## 4-layer WS₂ slab with stacking order AbA BcB CaC AbA, sites lettered from the bottom, anions in capitals
rev-vdW-DF2 with spin-orbit coupling results
remark: not checked against measurements
valence band maximum relative to the vacuum above (at Γ): -5.453 eV
share of the valence band maximum on layer 1 from the bottom: 4 %
share of the valence band maximum on layer 2 from the bottom: 28 %
share of the valence band maximum on layer 3 from the bottom: 49 %
share of the valence band maximum on layer 4 from the bottom: 19 %
conduction band minimum relative to the vacuum above (at 0.53 of the way from Γ to K): -4.479 eV